Simulation summary

Formula, Case, Functional, Remark, ⁷¹Ga NMR quadrupolar coupling parameter C_Q [MHz], Asymmetry parameter of the nuclear quadrupole interaction
low-density non-crystalline InGaZnO4 (mass density 5.24 g/cm³), "Ga atom (bonded to 4 O at 1.81 to 1.88 Å), quenched structure 2, no defects", r2SCAN meta-GGA, such values missed their lab check; a learned potential made the glass, 13.5, 0.55